DFT results

SrAu₃Al₃ (space group P2₁/m) | r2SCAN | reflectance at a wavelength of 450 nm: 52 % | reflectance at a wavelength of 550 nm: 56 % | reflectance at a wavelength of 633 nm: 66 % | reflectance at a wavelength of 650 nm: 67 %